First-principles data

## monoclinic MoZn$_4$N$_4$ [P2$_1$, monoclinic]
DFT-r2SCAN results
net moment: 0.00 μB per atom

## YPd3Se4 [Pm-3n]
r2SCAN+rVV10 results
net moment: 0.00 μB per atom

## monoclinic TaSnGaO$_6$ [P2/c, monoclinic]
r2SCAN+rVV10 results
net moment: 0.00 μB per atom

## MnPdGe2 [P21/m]
DFT-r2SCAN results
net moment: 0.00 μB per atom

## Ti5Fe2GeC5 [P4/mmm]
DFT-r2SCAN results
net moment: 0.00 μB per atom

## CoEr6Br10 [No. 2]
r2SCAN+rVV10 results
remark: 4f moments left out; the magnetic order is undecided
net moment: 0.06 μB per atom

## triclinic Ru$_2$Cu$_2$O$_5$ [P-1, triclinic]
DFT-r2SCAN results
net moment: 0.00 μB per atom

## tetragonal Al$_4$Fe$_2$Sc [I4/mmm, tetragonal]
revTPSS results
remark: the magnetic order is undecided
net moment: 0.46 μB per atom

## tetragonal CaBaB$_4$C$_4$ [P4/nbm, tetragonal]
DFT-r2SCAN results
net moment: 0.00 μB per atom

## cubic FeTlCs$_2$F$_6$ [Fm-3m, cubic]
r2SCAN+U results
net moment: 0.00 μB per atom

## BaPd3Si5 [C2]
DFT-r2SCAN results
net moment: 0.00 μB per atom

## rhombohedral ZrScAg$_3$Te$_5$ [R3m, rhombohedral]
r2SCAN+rVV10 results
net moment: 0.00 μB per atom

## AuSbTe3 [R-3m]
r2SCAN+rVV10 results
net moment: 0.00 μB per atom

## rhombohedral TaAl$_2$ZnS$_6$ [R-3m, rhombohedral]
r2SCAN+rVV10 results
net moment: 0.03 μB per atom

## Y2IrGe [P21/m]
DFT-r2SCAN results
net moment: 0.00 μB per atom

## Mn2ZnSb2 [Amm2]
DFT-r2SCAN results
net moment: 0.00 μB per atom